First-principles data

Cs2AuH5 (I4mm), -1% biaxial strain in the (001) plane
functional: MS2
effective mass of electrons: 0.78 m0

monoclinic In$_2$Ge$_2$O$_7$, shear strain of +1.5% between the [001] and [010] directions
functional: r2SCAN
effective mass of electrons: 0.26 m0

monoclinic Ca$_2$LaLuCu$_2$Se$_6$ (Pm)
functional: r2SCAN
effective mass of electrons: 0.53 m0

monoclinic Ga$_2$Al$_3$AsSb$_4$ (Cm), [010] axis strained uniaxially by +1%
functional: r2SCAN
remark: doubtful
effective mass of electrons: 0.09 m0